First-principles data

[LAK on r²SCAN geometries] a-InGaZnO4 at a low density of 5.53 g/cm³, Zn atom (bonded to 4 O; 3.71 Å from the defect) at an O vacancy (charge 0; the missing O was bonded to 2 In and 1 Zn; nearest metals In at 1.6 Å, In at 1.9 Å, Zn at 3.4 Å, Zn at 3.4 Å and Zn at 3.5 Å) (remark: such values missed their lab check; a learned potential made the glass; the sign means little, as η is near 1): C_Q (e²qQ/h) of ⁶⁷Zn = -17.3 MHz
[r²SCAN+rVV10] GaN(0001) surface precovered with 3/4 ML OH and 1/4 ML H2O atop Ga, with 7.6 HCl per nm² then adsorbed, removal of one surface atom as NH3(g), lateral cell area of 1.05 nm² (remark: not checked against measurements; a rebuilt layer, which a real surface needn't reach; an upper bound; the polar slab has an unscreened field; the starting surface has a lower form): minimum removal energy over the sites sampled, any ligands coming from the surface = 1.41 eV
[LAK] L12 LaPb3 (Pm-3m), r2SCAN structure: ballistic-limit conductance per cross-sectional area, current crossing the (001) plane = 0.713 ×10¹⁵ S/m², ballistic-limit conductance per cross-sectional area, current crossing the (110) plane = 0.700 ×10¹⁵ S/m², ballistic-limit conductance per cross-sectional area, current crossing the (111) plane = 0.695 ×10¹⁵ S/m²
[CCSD(T)//PBE0-D3(BJ)] the gas-phase reaction Al(OMe)3 → AlH(OMe)2 + HCHO (remark: not checked against measurements; the saddle lies below the separated products): ΔH‡ (298 K), one step = 200.9 kJ mol⁻¹
[RPBE on r²SCAN+rVV10 geometries] parallel-plate capacitor of wurtzite-type Al0.67Sc0.33N(0001) with both Al(111) plates grounded, 8 cation planes thick, ordered alloy with zigzag chains of the rarer cation, fcc Al strained to fit the film, abrupt single-domain model, with 1/3 N removed and 1/3 O added for each outermost cation at its top interface, polarized toward the top interface (remark: not checked against measurements; an electrode reconstructed; an electrode reconstructed in the reference capacitor): top-interface n-type SBH change from its stoichiometric value = -0.65 eV
[HSE06 (partly with r²SCAN force constants) + T-matrix and Boltzmann transport] 4H-silicon carbide, Ta atom occupying a C lattice site, polytype 4H, site C(k), defect charge +1, Ta off-site after relaxation, scattering by free carriers excluded, direction-averaged (remark: the same calculation in r2SCAN missed its lab check on dopants that give free carriers; the defect's scattering is probably a little low; from a small supercell, whose images affect the defect strongly): defect concentration for a 10% reduction in lattice thermal conductivity at room temperature = 7e+17 cm^-3, defect concentration for a 50% reduction in lattice thermal conductivity at room temperature = 1.6e+19 cm^-3
[PBE0-D3(BJ)//ωB97X-D3(BJ)] gas-phase reaction CoCp(CO) + SiH3NHSiH3 → CoH(N(SiH3)2)Cp(CO), second reactant: a molecular model of an imide bridge; surface modeled: silicon nitride (remark: not checked against measurements): ΔH_rxn at 298 K = 33.3 kJ mol⁻¹
[PBE0-D3(BJ)] gaseous RuH2(PF3)4: central-atom-to-ligand Ru-H distance = 1.634 Å, closest Ru-P separation between the central atom and its ligands = 2.208 Å, longest Ru–P distance from central atom to ligand = 2.241 Å, intrinsic atomic orbital charge on the central Ru = -0.14 e, Q_Bader of the central Ru = 0.10 e
[r²SCAN + SOC] Ga2Ni3Y (No. 191), r2SCAN-relaxed structure: ρ₀λ product along a (constant mean free path approximation) = 41.5 ×10⁻¹⁶ Ω m², resistivity–mean free path product for transport along c, constant-λ approximation = 6.64 ×10⁻¹⁶ Ω m², ratio λ/⟨σ⟩ of mean free path to direction-averaged conductivity (constant λ) = 15.1 ×10⁻¹⁶ Ω m²
[HSE06 on r²SCAN geometries] glassy Ga2O3, Ga atom (neighbours O at 1.83, 1.83, 1.86 and 1.88 Å; nearest metal Ga at 2.87 Å; 3.99 Å from the defect) at interstitial H (charge 0; as a hydroxyl; nearest metals Ga at 2.1 Å, Ga at 2.5 Å, Ga at 2.6 Å, Ga at 3.0 Å and Ga at 3.0 Å) (remark: a learned potential made the glass; it may ionize in a larger cell; this form is never the stable one in HSE06): s contribution to the local spin moment in the PAW sphere = 0.004 electrons, α minus β p-electron population in the atom's PAW sphere = 0.002 electrons, d spin density integrated over the atom's PAW sphere = 0.001 electrons
[LAK on r²SCAN geometries] amorphous oxide of In and Zn in the atomic ratio 5:1, In atom (bonded to 4 O; 3.88 Å from the defect) at an O vacancy holding two H (charge +2; as one H on metal and a hydroxyl; the missing O was bonded to 4 In and 1 Zn; nearest metals Zn at 2.0 Å, In at 2.3 Å, In at 2.6 Å, In at 2.7 Å and In at 2.8 Å) (remark: such values missed their lab check, which had only other elements; a learned potential made the glass): ¹¹⁵In NQCC (C_Q) = 316 MHz
[PBEsol] Hf5NiSn3 (P63/mcm), r2SCAN structure: ρ₀λ product along a (constant mean free path approximation) = 28.1 ×10⁻¹⁶ Ω m², resistivity–mean free path product for transport along c, constant-λ approximation = 9.29 ×10⁻¹⁶ Ω m², ratio λ/⟨σ⟩ of mean free path to direction-averaged conductivity (constant λ) = 16.8 ×10⁻¹⁶ Ω m²
[optB86b-vdW] stack of α-In2Se3-type Ga2Se3 (fourfold side up), α-In2Se3-type Ga2Se3 (fourfold side up) and α-In2Se3-type Ga2Se3 (fourfold side down) (bottom to top) in AcBbA BaCcB CaAbC stacking, sites labeled bottom to top, uppercase for anions and lowercase for cations (remark: not checked against measurements; rough, as the gap is nearly or fully closed; a negative gap means that bands overlap): calculated E_g = -0.01 eV
[DD-RSH-CAM] B-tantalum pentoxide, N interstitial (remark: this charge state isn't settled): closest nitrogen–oxygen distance, charge state +3 = 1.23 Å, closest nitrogen–oxygen distance, charge state 0 = 1.26 Å, closest nitrogen–oxygen distance, charge state -1 = 1.44 Å, closest nitrogen–tantalum distance, charge state -3 = 2.11 Å
[RPBE//rev-vdW-DF2] reaction cyclo[C(CHC)CHCHCHCH]* → CHCHCHC(CH)CHC* on Ru(0001) precovered with 2.0 CN per nm², simulation cell of 1.02 nm² in the surface plane (remark: not checked against measurements): reaction energy relative to isolated adsorbed species, without coadsorbate interactions = 0.62 eV
[DD-PBE0 on r²SCAN geometries] single interstitial Mg atom in a-Si2N2O, charge state 0, averaged over the lowest-energy site in each cell (remark: not checked against measurements; a learned potential made the glass; the guest binds to a flaw of the glass in some cells; the glass settled further in some cells): formation energy with μ_Mg set to the energy of an isolated Mg atom = -2.33 eV
[HSE06-D3(BJ)//r²SCAN+rVV10 with a ωB97M-V cluster correction] Si(111) with one F on each top Si atom, etch step ClF(g) → Cl (on the site's own Si) + F (on the site's own Si), with the surface's Si-Si (the named bond) and Si-F parted (the first reaction of ClF near the Si-Si back bond of (*Si)3SiF), lateral cell area of 1.15 nm² (remark: not checked against measurements): adsorption energy E_ads prior to reaction, with negative values for exothermic adsorption = -0.10 eV, reaction energy with the separated reactants as the zero of energy = -4.00 eV
[ωB97M-V//PBE0-D3(BJ)] gas-phase reaction SiI3OH → SiI2O + HI (remark: not checked against measurements): enthalpy of reaction at 298 K = 245.7 kJ mol⁻¹
[PBEsol] polar orthorhombic (Pca21) ZrO2 with Mg on 3.12% of the cation sites and compensating vacancies on 1.56% of the O sites, (111) film at -1% biaxial strain, one quasi-random Zr31MgO63 cell, uniform polarization reversal with the polar and spacer layers swapping roles (remark: not checked against measurements): ferroelectric switching energy barrier = 41.8 meV per formula unit, energy of the switched state referenced to the as-built state, dopants staying on the same sites = 23.4 meV per formula unit, c-axis spontaneous polarization, half the polarization change on switching = 51.9 μC/cm²
[HSE06 on r²SCAN geometries] GaAs (F-43m), in compression along [110], other stresses relaxed (remark: past the first instability in r2SCAN; on a coarse k-mesh that may miss the band edges): energy gap E_g at the strain of maximum r2SCAN stress = 0.00 eV
[ωB97X-D3(BJ)] transition state of the gas-phase reaction Si(CH3)2(N(CH3)2)2 + SiH(OSiH3)3 → Si(CH3)2(N(CH3)2)(Si(OSiH3)3) + HN(CH3)2, singlet path; second reactant: a molecular model of a hydride; surface modeled: silica: magnitude of the imaginary wavenumber = 102 cm⁻¹, overall charge on the first reactant's atoms by Hirshfeld (stockholder) partitioning = 0.40 e
[PBE0-D3(BJ)/SMD//B3LYP-D4 with no outer waters] aqueous conversion of [CuI(H2O)4]⁺ (square pyramidal, doublet) to [CuI(H2O)3]⁺ (square planar, doublet), H₂O(l) used to balance the equation (remark: not checked against measurements): ΔG⦵ at 25 °C = 13.5 kJ mol⁻¹
[r²SCAN] CsCl-type NiAl(110)–O–CsCl-type NiAl(110) junction with 3.4 O atoms per nm², bottom layer named first, in-plane close-packed directions parallel (remark: an idealized interface): Bader charge per area on the O (positive = electron loss) = -6.2 e/nm²
[LDA] polar orthorhombic Hf0.5Zr0.5O2 whose cation sites are 12.5% La and 6.25% Ce, with 3.12% of the O sites vacant to compensate, σ = 0, single SQS configuration, Hf13Zr13La4Ce2O62 (remark: the polar phase is strongly distorted): average clamped static dielectric constant = 25.9, long-axis (a) static dielectric constant, strain-clamped = 23.4, constant-strain static dielectric constant, b-axis component = 26.4, static dielectric constant along the polar c axis at fixed strain = 27.8